First-principles data

Formula & Space group & Case & Functional & Remark & Result \\
\hline
ordered Ca$_2$NCl$_{0.5}$I$_{0.5}$ & R$\bar{3}$m, No. 166 & under biaxial strain of -1.2% in the (11$\bar{2}$0) plane & r²SCAN+D4 & - & atomic volume 20.3 Å3/atom \\
Gd$_5$In & P4/mmm, No. 123 & - & SevenNet-0 (machine-learned potential) & - & enthalpy of formation -0.19 eV per atom \\
KNa$_2$Au$_3$C$_6$ & C2/m, No. 12 & - & EV93 & - & hole effective mass (harmonic mean over directions) 0.815 m_e \\
PbGe$_3$ & I$\bar{4}$2d, No. 122 & - & rMS-RPBEl & doubtful: it includes the strain energy of another functional's geometry & enthalpy of formation 0.15 eV per atom \\